Computed values

According to r²SCAN+rVV10, the (100) face of orthorhombic Ba5Ga2 (No. 72) has an E_surf of 0.5 J m-2.
According to r²SCAN+rVV10, the (132) face of monoclinic Nb3W2Si3C (No. 12) has an E_surf of 2.5 J m-2.